When ZrRh6Ge3P (space group P-6m2, #187) is calculated with DFT (r2SCAN), the ħω_p is 2.99 eV, the Fermi velocity v_F (rms) is 3.32 ×10⁵ m/s, the bulk resistivity × electron mean free path is 19.6 ×10⁻¹⁶ Ω m², the smallest intraband plasma frequency is 2.96 eV, the maximum plasma frequency is 3.03 eV and the figure of merit ρλ along the optimal transport axis is 19.3 ×10⁻¹⁶ Ω m².

We ran DFT (r2SCAN) on NiPd (space group Pmma, #51) and found that its ħω_p is 5.39 eV, its Fermi velocity v_F (rms) is 4.12 ×10⁵ m/s, its bulk resistivity × electron mean free path is 9.43 ×10⁻¹⁶ Ω m², its smallest intraband plasma frequency is 4.96 eV, its maximum plasma frequency is 6.05 eV and its figure of merit ρλ along the optimal transport axis is 7.45 ×10⁻¹⁶ Ω m².

We ran DFT (r2SCAN) on CePt2Sn (space group P63/mmc) and found that its ħω_p is 3.42 eV, its Fermi velocity v_F (rms) is 2.79 ×10⁵ m/s, its bulk resistivity × electron mean free path is 15.8 ×10⁻¹⁶ Ω m², its smallest intraband plasma frequency is 1.77 eV, its maximum plasma frequency is 3.99 eV and its figure of merit ρλ along the optimal transport axis is 12.2 ×10⁻¹⁶ Ω m².

We ran DFT (r2SCAN) on LaIr2P2 (space group I4/mmm, #139) and found that its ħω_p is 5.64 eV, its Fermi velocity v_F (rms) is 7.83 ×10⁵ m/s, its bulk resistivity × electron mean free path is 12.7 ×10⁻¹⁶ Ω m², its smallest intraband plasma frequency is 4.55 eV, its maximum plasma frequency is 6.10 eV and its figure of merit ρλ along the optimal transport axis is 11.8 ×10⁻¹⁶ Ω m².

When Ba2AgSn (space group P21/m) is calculated with DFT (r2SCAN), the ħω_p is 2.04 eV, the Fermi velocity v_F (rms) is 3.08 ×10⁵ m/s, the bulk resistivity × electron mean free path is 38.9 ×10⁻¹⁶ Ω m², the smallest intraband plasma frequency is 1.52 eV, the maximum plasma frequency is 2.74 eV and the figure of merit ρλ along the optimal transport axis is 21.6 ×10⁻¹⁶ Ω m².

We ran r2SCAN+U on W2O4(PO4) (space group P212121) and found that its ħω_p is 2.46 eV, its Fermi velocity v_F (rms) is 6.96 ×10⁵ m/s, its bulk resistivity × electron mean free path is 57.3 ×10⁻¹⁶ Ω m², its smallest intraband plasma frequency is 0.19 eV, its maximum plasma frequency is 3.13 eV and its figure of merit ρλ along the optimal transport axis is 36.0 ×10⁻¹⁶ Ω m².

When Sr2AgSi3 (space group Fmmm, #69) is calculated with DFT (r2SCAN), the ħω_p is 1.54 eV, the Fermi velocity v_F (rms) is 4.25 ×10⁵ m/s, the bulk resistivity × electron mean free path is 90.1 ×10⁻¹⁶ Ω m², the smallest intraband plasma frequency is 1.21 eV, the maximum plasma frequency is 1.90 eV and the figure of merit ρλ along the optimal transport axis is 62.0 ×10⁻¹⁶ Ω m².

When Ta5Rh (space group C2/m) is calculated with DFT (r2SCAN), the ħω_p is 5.47 eV, the Fermi velocity v_F (rms) is 5.93 ×10⁵ m/s, the bulk resistivity × electron mean free path is 10.5 ×10⁻¹⁶ Ω m², the smallest intraband plasma frequency is 4.74 eV, the maximum plasma frequency is 5.81 eV and the figure of merit ρλ along the optimal transport axis is 9.14 ×10⁻¹⁶ Ω m².

When YPdAl (space group P21/m, #11) is calculated with DFT (r2SCAN), the ħω_p is 2.96 eV, the Fermi velocity v_F (rms) is 3.67 ×10⁵ m/s, the bulk resistivity × electron mean free path is 22.1 ×10⁻¹⁶ Ω m², the smallest intraband plasma frequency is 1.89 eV, the maximum plasma frequency is 4.25 eV and the figure of merit ρλ along the optimal transport axis is 10.9 ×10⁻¹⁶ Ω m².

We ran DFT (r2SCAN) on LaPdGe3 (space group I4mm, #107) and found that its ħω_p is 4.86 eV, its Fermi velocity v_F (rms) is 8.93 ×10⁵ m/s, its bulk resistivity × electron mean free path is 19.2 ×10⁻¹⁶ Ω m², its smallest intraband plasma frequency is 2.93 eV, its maximum plasma frequency is 5.58 eV and its figure of merit ρλ along the optimal transport axis is 15.0 ×10⁻¹⁶ Ω m².

When Ta4CoZn (space group P4/mcc, #124) is calculated with DFT (r2SCAN), the ħω_p is 3.19 eV, the Fermi velocity v_F (rms) is 2.81 ×10⁵ m/s, the bulk resistivity × electron mean free path is 15.0 ×10⁻¹⁶ Ω m², the smallest intraband plasma frequency is 3.10 eV, the maximum plasma frequency is 3.36 eV and the figure of merit ρλ along the optimal transport axis is 13.2 ×10⁻¹⁶ Ω m².

We ran DFT (r2SCAN) on AuBiAs (space group P3m1) and found that its ħω_p is 7.59 eV, its Fermi velocity v_F (rms) is 10.5 ×10⁵ m/s, its bulk resistivity × electron mean free path is 9.68 ×10⁻¹⁶ Ω m², its smallest intraband plasma frequency is 6.76 eV, its maximum plasma frequency is 7.98 eV and its figure of merit ρλ along the optimal transport axis is 8.93 ×10⁻¹⁶ Ω m².